First-principles data

Al(hfac)Cl2 adsorbed on Al/Cu-terminated θ-CuAl2(101), hfac: hexafluoroacetylacetonate | rev-vdW-DF2 (remark: the surface itself rearranges) | longest carbon-carbon bond length in the adsorbate 1.52 angstrom | d_max(C-F) within the adsorbate 1.37 angstrom